Pd6AuIn8 (space group R-3) | r2SCAN+SOC (remark: doubtful: it includes the strain energy of another functional's geometry) | formation energy -0.51 eV/atom
ordered CdSe0.25Te0.75 (space group Amm2) | PBEsol+D3(BJ) (remark: doubtful: it includes the strain energy of another functional's geometry) | formation energy -0.29 eV/atom
Cd3S2Te (space group Imm2) | SevenNet-l3i5 (machine-learned potential) | formation energy -0.57 eV/atom
RhGaSb (space group F-43m) | r2SCAN+rVV10 (remark: doubtful: it includes the strain energy of another functional's geometry) | formation energy -0.44 eV/atom
InCaSrN (space group Cmcm) | PET-MAD-S 1.6 (machine-learned potential) | formation energy -0.78 eV/atom
CsKLaBiSe4 (space group P2/m) | r2SCAN | formation energy -1.48 eV/atom
Cu12Pt3Ni (space group Im-3m) | LDA (remark: doubtful: it includes the strain energy of another functional's geometry) | formation energy -0.06 eV/atom
Al4In2CdLa (space group P4/mmm) | r2SCAN | formation energy -0.13 eV/atom
Bi2In12AgCu (space group I4/mmm) | HSE06 | formation energy 0.06 eV/atom
Rh2Cr2C (space group R-3m) | MACE-MPA-0 (machine-learned potential) | formation energy -0.14 eV/atom
AuAg2Na3C6 (space group C2/m) | HSE06 | formation energy 0.33 eV/atom
Pt3Te8 (space group R-3) | MACE-MPA-0 (machine-learned potential) | formation energy -0.29 eV/atom
cesium hydride (space group P63/mmc) | SCAN (remark: doubtful: it includes the strain energy of another functional's geometry) | formation energy -0.27 eV/atom; vs measured: CsH (cubic, Fm-3m): formation enthalpy = -50 kJ/mol
Ba4CuAgAu8Sb6 (space group I-42m) | MACE-MPA-0 (machine-learned potential) | formation energy -0.57 eV/atom
Mg2Ba2AsPO (space group Cmcm) | HSE06 | formation energy -1.53 eV/atom
Zn3Ni6V2Ta (space group Cmmm) | r2SCAN | formation energy -0.23 eV/atom
AgMgCl3 (space group R-3) | LDA (remark: doubtful: it includes the strain energy of another functional's geometry) | formation energy -1.42 eV/atom
Au2Pd3Ca (space group R-3m) | AM05 (remark: doubtful: it includes the strain energy of another functional's geometry) | formation energy -0.34 eV/atom
Zn3Mg4O7 (space group Imm2) | LDA (remark: doubtful: it includes the strain energy of another functional's geometry) | formation energy -2.56 eV/atom
Ga10RhIr3Ba2 (space group Cm) | HSE06 | formation energy -0.62 eV/atom
PdPt4Fe (space group P4/mmm) | PET-OMat-S (machine-learned potential) | formation energy -0.13 eV/atom
SrSe3 (space group P-421m) | r2SCAN | formation energy -1.13 eV/atom
ordered Mg0.2Zn0.8Rh (space group P4/mmm) | BLYP (remark: doubtful: it includes the strain energy of another functional's geometry) | formation energy -0.39 eV/atom
Co3Si (space group Pm-3m) | r2SCAN | formation energy -0.15 eV/atom
Ti5V3C2N2 (space group Cm) | PBEsol | formation energy -0.99 eV/atom
Al3Zn2 (space group P-3m1) | PBEsol | formation energy 0.04 eV/atom
BiNa2Cs (space group Pmmn) | HSE06 | formation energy -0.45 eV/atom
ordered W0.5Mo0.5S1.5Te0.5 (space group Pm) | r2SCAN+D3(BJ) | formation energy -0.78 eV/atom
Pt3FeV2Ti6N3 (space group C2/m) | PBEsol (remark: doubtful: it relaxed to a cell whose proportions differ from the given one's by over 8%) | formation energy -1.14 eV/atom
Cr3Ti5N8 (space group P4mm) | LDA (remark: doubtful: it includes the strain energy of another functional's geometry) | formation energy -1.61 eV/atom
ZnRh5 (space group P4/mmm) | HSE06 (remark: doubtful: it includes the strain energy of another functional's geometry) | formation energy -0.12 eV/atom
ordered ZnGeTe0.25Se0.75 (space group P3m1) | vdW-DF3-opt2 | formation energy -0.04 eV/atom